First-principles data

Task: estimate the r2SCAN0 result for Au2SnSSe2 (space group #36).
Answer: computed VBM–CBM gap 2.8 eV